Simulation summary

GaAl3P4 (space group P-43m), interstitial F, an ordered alloy | r²SCAN | Bader charge of the F atom (defect charge +1) -0.91 e | Bader charge of the F atom (defect charge -1) -0.98 e
ordered Hf₀.₅Zr₀.₅O₂ (space group #7), vacancy–Y defect pair (v_O–Y_Hf), polar orthorhombic phase, Hf and Zr in alternate (001) planes, charge 0, spin 1/2, on the O site with 2 Hf and 1 Zr at a mean 2.11 Å, about C1 symmetry, nucleus: O with 2 Hf at 2.02 to 2.21 Å and 1 Zr at 2.15 Å, 4.05 Å from the atom with the most spin | r2SCAN on HSE06 geometries (remark: in a test radical the isotropic part was over 25% off the all-electron value) | isotropic ¹⁷O hyperfine coupling a -9.62 MHz | axial ¹⁷O hyperfine coupling b (A∥ = a + 2b) -2.53 MHz
rutile (O₂Ti), Mn on the Ti site (Mn_Ti), charge -2, spin 5/2, about D2h symmetry, nucleus: Mn with 6 O at 2.07 to 2.11 Å, part of the defect and with the most spin | HSE (remark: transition-metal guests' couplings missed their lab check; the orbital term is left out, and may be large) | principal ⁵⁵Mn hyperfine value (smallest in size) -153 MHz | principal ⁵⁵Mn hyperfine value (middle in size) -155 MHz | principal ⁵⁵Mn hyperfine value (largest in size) -156 MHz | core-polarization part of the isotropic ⁵⁵Mn hyperfine coupling -233 MHz
bare Ir(111) surface, Br atom (bonded to Ti, and to Ir of the surface; one of 3 alike) of intact adsorbed TiBr4, adsorbate coverage of 0.98 per nm² | r2SCAN ΔSCF on r2SCAN+rVV10 geometries (remark: its lab check passed, but had no case like this) | core-level Br 3d5/2 binding energy (from the Fermi level, calibrated to one measured line) 68.57 eV
amorphous Si2N2O with 1.7 NH2, 3.4 OH and 3.4 NH per nm², etch step (*NH)2(*O)Si(OH) + HCl(g) → (*NH)2(*O)SiCl + H2O(g) (HCl replacing OH), at the Si that starts bonded to O at 1.62, O at 1.66, N at 1.70 and N at 1.73 Å, whose 1.62 Å bond breaks, 1.18 nm² cell | r2SCAN+rVV10 (remark: not checked against measurements; a proton is already shared or passed in the adsorbed state; one patch of a glass that a learned potential made; one site of one small amorphous model; the surface is metastable, as it has a lower form) | adsorption energy before reaction (negative if bound) -0.85 eV
substrate-free HfO₂ film 10 cation layers thick, cut parallel to the (112) plane of the tetragonal P42/nmc crystal, bare slab, Miller indices for a 3.6 × 3.6 × 5.2 Å cell | r2SCAN+rVV10 (remark: not checked against measurements; it may have no barrier to the lower form; only metastable) | surface energy (mean of both faces) 2.00 J/m2 | energy relative to the bulk monoclinic (P21/c) phase 581.8 meV per cation | energy above the lowest structure found for this film 64 meV per cation
AlCl₃* → AlCl₂* + Cl* on Al/Ir-terminated IrAl(110) with 7.8 Cl/nm² preadsorbed, periodic surface cell of 1.02 square nanometres | harmonic transition-state theory on rev-vdW-DF2 (remark: this method missed its lab check on clean surfaces' barriers; an adsorbed state may be short-lived; it may split as it lands; the layer rearranges into a higher form than its reference, and a lower one may exist; only an estimate, as no saddle converged; may be too fast, as any rise to the separated fragments isn't counted; the reactant is unbound in this method, so this means little) | log10 of the forward rate constant in s⁻¹ (200 °C) 8.5 | log10 of the forward rate constant in s⁻¹ (300 °C) 9.2 | log10 of the forward rate constant in s⁻¹ (400 °C) 9.7
wurtzite AlN, Mg–Hf defect pair (Mg_Al–Hf_Al), charge -1, spin 1/2, about Cs symmetry, nucleus: N with 4 Al at 1.87 to 1.90 Å, 3.55 Å from the atom with the most spin | r2SCAN on HSE06 geometries | net spin on the atom (in its Voronoi cell) 0.049 electrons